First-principles data

When a Zn atom (bonded to 4 O; 3.11 Å from the defect) at interstitial H (charge -1; as H on metal; nearest metals Ga at 1.6 Å, Zn at 2.5 Å, Zn at 3.0 Å, Zn at 3.1 Å and Zn at 3.2 Å) in amorphous Ga-Zn mixed oxide with a molar Ga-to-Zn ratio of 2:1 is calculated with LAK on r²SCAN geometries (remark: such values missed their lab check; a learned potential made the glass; usually not the lowest form at this charge; the sign means little, as η is near 1), the electric quadrupole interaction constant C_Q(⁶⁷Zn) is -19.0 MHz.

We ran r2SCAN on a Zn atom (bonded to 4 O; to 5 O without the defect; 1.96 Å from the defect) at an O vacancy holding one H (charge -1; as H on metal; the missing O was bonded to 1 In and 3 Zn; nearest metals In at 1.7 Å, Zn at 1.9 Å, Zn at 2.0 Å, Zn at 2.2 Å and Zn at 3.1 Å) in amorphous In-Zn mixed oxide with a molar In-to-Zn ratio of 1:3 (remark: such values missed their lab check; a learned potential made the glass; it may ionize in a larger cell; metals trap two of the electrons, and in HSE06 such forms are almost never as stable as charge +1) and found that its electric quadrupole interaction constant C_Q(⁶⁷Zn) is -17.3 MHz and its asymmetry ηQ of the quadrupole coupling tensor is 0.20.

When a Zn atom (bonded to 4 O at 1.96 to 2.00 Å) (the lower in coupling of 2 such) in amorphous In-Zn mixed oxide with a molar In-to-Zn ratio of 1:1 (non-defective cell, melt-quench realization 6) is calculated with r2SCAN (remark: such values missed their lab check; a learned potential made the glass), the electric quadrupole interaction constant C_Q(⁶⁷Zn) is 19.1 MHz and the asymmetry ηQ of the quadrupole coupling tensor is 0.13.

When a Zn atom (bonded to 4 O; to 5 O without the defect; 2.49 Å from the defect) at interstitial H (charge +1; as a hydroxyl; nearest metals Zn at 2.3 Å, Zn at 2.5 Å, Zn at 2.5 Å, In at 2.6 Å and Zn at 2.7 Å) in amorphous In-Zn mixed oxide with a molar In-to-Zn ratio of 1:2 is calculated with HSE06 on r²SCAN geometries (remark: such values missed their lab check; a learned potential made the glass), the electric quadrupole interaction constant C_Q(⁶⁷Zn) is 22.9 MHz.

When a Zn atom (bonded to 4 O; 2.75 Å from the defect) at an O vacancy holding two H (charge +2; as one H on metal and a hydroxyl; the missing O was bonded to 2 In and 1 Ga; nearest metals Ga at 1.8 Å, In at 2.3 Å, In at 2.4 Å, Zn at 3.4 Å and Zn at 3.7 Å) in a-In–Ga–Zn–O with cation ratio In:Ga:Zn = 5:1:6 is calculated with LAK on r²SCAN geometries (remark: such values missed their lab check; a learned potential made the glass; the sign means little, as η is near 1), the electric quadrupole interaction constant C_Q(⁶⁷Zn) is 18.5 MHz.

When a Zn atom (bonded to 4 O; 3.97 Å from the defect) at an O vacancy holding one H (charge -1; as H on metal; the missing O was bonded to 1 Ga and 2 Zn; nearest metals Zn at 1.4 Å, Ga at 1.6 Å, Zn at 2.3 Å, Zn at 3.2 Å and Zn at 3.3 Å) in amorphous Ga-Zn mixed oxide with a molar Ga-to-Zn ratio of 1:2 is calculated with LAK on r²SCAN geometries (remark: such values missed their lab check; a learned potential made the glass; metals trap two of the electrons, and in HSE06 such forms are almost never as stable as charge +1), the electric quadrupole interaction constant C_Q(⁶⁷Zn) is 21.7 MHz.

We ran r2SCAN on a Zn atom (bonded to 5 O; 3.12 Å from the defect) at interstitial H (charge -1; as H on metal; nearest metals Zn at 1.6 Å, In at 2.0 Å, Zn at 2.7 Å, Zn at 2.8 Å and Zn at 3.1 Å) in a-In–Ga–Zn–O with cation ratio In:Ga:Zn = 4:2:3 (remark: such values missed their lab check; a learned potential made the glass; usually not the lowest form at this charge; includes a lasting rearrangement of the glass; the sign means little, as η is near 1) and found that its electric quadrupole interaction constant C_Q(⁶⁷Zn) is 14.1 MHz and its asymmetry ηQ of the quadrupole coupling tensor is 0.99.

When a Zn atom (bonded to 4 O; 2.80 Å from the defect) at interstitial H (charge -1; as a hydroxyl; nearest metals Ga at 2.4 Å, Zn at 2.4 Å, Zn at 2.8 Å, Zn at 3.0 Å and Zn at 3.1 Å) in amorphous Ga-Zn mixed oxide with a molar Ga-to-Zn ratio of 1:5 is calculated with HSE06 on r²SCAN geometries (remark: such values missed their lab check; a learned potential made the glass; metals trap two of the electrons, and in HSE06 such forms are almost never as stable as charge +1; includes a lasting rearrangement of the glass), the electric quadrupole interaction constant C_Q(⁶⁷Zn) is 9.2 MHz.

We ran r2SCAN on a Zn atom (bonded to 4 O at 1.94 to 2.05 Å) in amorphous In-Ga-Zn oxide (In:Ga:Zn = 2:1:3) (defect-free, quenched sample 5) (remark: such values missed their lab check; a learned potential made the glass) and found that its electric quadrupole interaction constant C_Q(⁶⁷Zn) is -13.8 MHz and its asymmetry ηQ of the quadrupole coupling tensor is 0.21.

We ran LAK on r²SCAN geometries on a Zn atom (bonded to 4 O and 1 H; to 4 O without the defect; 2.16 Å from the defect) at interstitial H (charge -1; as H on metal; nearest metals Zn at 1.6 Å, Zn at 1.8 Å, Zn at 2.2 Å, Zn at 3.3 Å and Zn at 3.3 Å) in amorphous In-Zn mixed oxide with a molar In-to-Zn ratio of 1:5 (remark: such values missed their lab check; a learned potential made the glass; usually not the lowest form at this charge; includes a lasting rearrangement of the glass) and found that its electric quadrupole interaction constant C_Q(⁶⁷Zn) is 23.9 MHz.

We ran HSE06 on r²SCAN geometries on a Zn atom (bonded to 4 O at 1.92 to 2.24 Å) in amorphous Ga-Zn mixed oxide with a molar Ga-to-Zn ratio of 5:1 (non-defective cell, melt-quench realization 4) (remark: such values missed their lab check; a learned potential made the glass; the sign means little, as η is near 1) and found that its electric quadrupole interaction constant C_Q(⁶⁷Zn) is -20.9 MHz.

We ran r2SCAN on a Zn atom (bonded to 4 O; 2.30 Å from the defect) at an O vacancy (charge +2; the missing O was bonded to 1 In, 1 Ga and 1 Zn; nearest metals Ga at 2.0 Å, Zn at 2.3 Å, In at 2.8 Å, Ga at 3.1 Å and Zn at 3.1 Å) in amorphous In-Ga-Zn oxide (In:Ga:Zn = 1:4:1) (remark: such values missed their lab check; a learned potential made the glass; includes a lasting rearrangement of the glass) and found that its electric quadrupole interaction constant C_Q(⁶⁷Zn) is 37.6 MHz and its asymmetry ηQ of the quadrupole coupling tensor is 0.83.

When a Zn atom (bonded to 4 O; 3.37 Å from the defect) at interstitial H (charge -1; as H on metal; nearest metals In at 1.8 Å, In at 2.1 Å, Zn at 2.2 Å, Zn at 2.4 Å and Zn at 3.2 Å) in a-In–Ga–Zn–O with cation ratio In:Ga:Zn = 1:1:4 is calculated with LAK on r²SCAN geometries (remark: such values missed their lab check; a learned potential made the glass; usually not the lowest form at this charge), the electric quadrupole interaction constant C_Q(⁶⁷Zn) is -19.8 MHz.

We ran r2SCAN on a Zn atom (bonded to 4 O at 1.86 to 2.08 Å) in a-In–Ga–Zn–O with cation ratio In:Ga:Zn = 2:3:1 (non-defective cell, melt-quench realization 3) (remark: such values missed their lab check; a learned potential made the glass; the sign means little, as η is near 1) and found that its electric quadrupole interaction constant C_Q(⁶⁷Zn) is -23.4 MHz and its asymmetry ηQ of the quadrupole coupling tensor is 0.91.

We ran r2SCAN on a Zn atom (neighbours O at 2.03, 2.06, 2.19 and 2.50 Å; H at 1.57 Å; nearest metal Zn at 2.72 Å; 1.57 Å from the defect) at interstitial H (charge -1; as H on metal; nearest metals Zn at 1.6 Å, Ga at 2.9 Å, In at 3.0 Å, Zn at 3.0 Å and In at 3.5 Å) in a-In–Ga–Zn–O with cation ratio In:Ga:Zn = 2:1:2 (remark: such values missed their lab check; a learned potential made the glass; usually not the lowest form at this charge) and found that its electric quadrupole interaction constant C_Q(⁶⁷Zn) is -34.1 MHz and its asymmetry ηQ of the quadrupole coupling tensor is 0.69.

When a Zn atom (bonded to 4 O; 2.93 Å from the defect) at interstitial H (charge -1; as H on metal; nearest metals Zn at 1.6 Å, Zn at 1.8 Å, Zn at 2.9 Å, In at 2.9 Å and In at 3.1 Å) in amorphous In-Zn mixed oxide with a molar In-to-Zn ratio of 2:1 is calculated with r2SCAN (remark: such values missed their lab check; a learned potential made the glass; usually not the lowest form at this charge), the electric quadrupole interaction constant C_Q(⁶⁷Zn) is -10.2 MHz and the asymmetry ηQ of the quadrupole coupling tensor is 0.76.